WC-type tantalum monocarbide [P-6m2] was studied in TPSS, where its near-Fermi-level density of states (DOS, window half-width ≈ 0.2 eV) equals 0.850 states/eV per atom and its ⟨vF⟩ equals 3.627 10⁵ m/s.

Within HSE06, monoclinic In2HgTe2 [P21/m] is found to have a near-Fermi-level density of states (DOS, window half-width ≈ 0.2 eV) of 0.295 states/eV per atom.

Within WC, tetragonal YScIn6 [P4/mmm] is found to have a near-Fermi-level density of states (DOS, window half-width ≈ 0.2 eV) of 0.447 states/eV per atom.

tetragonal Nb7Ge [I4/mmm] (+3% uniaxial strain along [110], other dimensions held) was studied in SOGGA, where its near-Fermi-level density of states (DOS, window half-width ≈ 0.2 eV) equals 1.189 states/eV per atom.